Calculations on the N(O)-Ta(Hf) associate in baddeleyite-type HfO2 (charge -1, spin 1/2, on the O site with 4 Hf at a mean 2.20 Å, about C1 symmetry, nucleus: Hf with 6 O at 2.05 to 2.26 Å and 1 N at 2.12 Å, 3.34 Å from the atom with the most spin) with r2SCAN on HSE06 geometries (remark: hardly checked against measurements for such a metal; the isotropic part lacks core polarization) yield an isotropic ¹⁷⁷Hf hyperfine coupling a of 15.8 MHz and an axial ¹⁷⁷Hf hyperfine coupling b (A∥ = a + 2b) of -0.27 MHz.
With DD-PBE0 on HSE06 geometries, we obtain for the Si(Hf)-Si(Hf) associate in hafnon (HfSiO4) (charge +1, spin 1/2, about C1 symmetry, nucleus: Hf with 8 O at 1.98 to 2.35 Å, 2.35 Å from the atom with the most spin) (remark: the isotropic part lacks core polarization) an isotropic ¹⁷⁷Hf hyperfine coupling a of -12.0 MHz and an axial ¹⁷⁷Hf hyperfine coupling b (A∥ = a + 2b) of -0.49 MHz.
With hybrid DFT (HSE06), we obtain for the Al(Zr)-Y(Hf) associate in HfZrO4 (hafnium zirconium oxide) (space group Pc) (polar orthorhombic phase, Hf and Zr in alternate (001) planes, charge -1, spin 1/2, about C1 symmetry, nucleus: Hf with 7 O at 2.01 to 2.29 Å, 3.22 Å from the atom with the most spin) (remark: this charge is never the stable one; the isotropic part lacks core polarization) an isotropic ¹⁷⁷Hf hyperfine coupling a of -2.25 MHz and an axial ¹⁷⁷Hf hyperfine coupling b (A∥ = a + 2b) of 0.04 MHz.
Calculations on Hf on La's site next to a vacancy of O in hexagonal La2O3 (space group P-3m1) (charge -2, spin 3/2, on the O site with 4 La at a mean 2.39 Å, about C3v symmetry, nucleus: Hf with 3 O at 2.02 Å, part of the defect, 3.41 Å from the atom with the most spin) with hybrid DFT (HSE06) (remark: hardly checked against measurements for such a metal; the ground state is unsure; the isotropic part lacks core polarization) yield an isotropic ¹⁷⁷Hf hyperfine coupling a of -86.2 MHz and an axial ¹⁷⁷Hf hyperfine coupling b (A∥ = a + 2b) of 1.60 MHz.
Calculations on the Hf(Zr)-N(O) associate in monoclinic ZrO2 (space group P21/c) (charge +2, spin 1/2, on the O site with 3 Zr at a mean 2.09 Å, about C1 symmetry, nucleus: Hf with 6 O at 2.06 to 2.25 Å and 1 N at 2.24 Å, part of the defect, 2.24 Å from the atom with the most spin) with PBEsol on HSE06 geometries (remark: the isotropic part lacks core polarization) yield an isotropic ¹⁷⁷Hf hyperfine coupling a of -12.7 MHz and an axial ¹⁷⁷Hf hyperfine coupling b (A∥ = a + 2b) of -0.62 MHz.
With hybrid DFT (HSE06), we obtain for the Hf(Al)-H(i) associate in theta-Al2O3 (charge -1, spin 1/2, on the Al site with 6 O at a mean 1.93 Å, about Cs symmetry, nucleus: Hf with 1 H at 1.96 Å and 6 O at 2.03 to 2.30 Å, part of the defect and with the most spin) (remark: hardly checked against measurements for such a metal; the orbital term is left out, and may be large; the isotropic part lacks core polarization) an isotropic ¹⁷⁷Hf hyperfine coupling a of 94.1 MHz and an axial ¹⁷⁷Hf hyperfine coupling b (A∥ = a + 2b) of -12.5 MHz.
With DD-PBE0 on HSE06 geometries, we obtain for the Hf(Si)-Mg(Si) associate in beta-Si3N4 (space group P63/m) (charge -1, spin 1/2, about Cs symmetry, nucleus: Hf with 5 N at 1.98 to 2.64 Å, part of the defect, 1.98 Å from the atom with the most spin) (remark: the isotropic part lacks core polarization) an isotropic ¹⁷⁷Hf hyperfine coupling a of -27.0 MHz and an axial ¹⁷⁷Hf hyperfine coupling b (A∥ = a + 2b) of 7.62 MHz.